Calculated properties

r2SCAN on HSE06 geometries run on indium gallium zinc oxide (InGaZnO4) in P2/m, #10, S incorporated on the O sublattice, Ga and Zn ordered in rows, charge +3, spin 1/2, on the O site with 3 In and 1 Zn at a mean 2.12 Å, about C1 symmetry, nucleus: In with 6 O at 2.13 to 2.23 Å, 3.42 Å from the atom with the most spin (remark: this charge is never the stable one; the isotropic part lacks core polarization) finished: isotropic ¹¹⁵In hyperfine coupling a = -58.0 MHz, axial ¹¹⁵In hyperfine coupling b (A∥ = a + 2b) = -1.38 MHz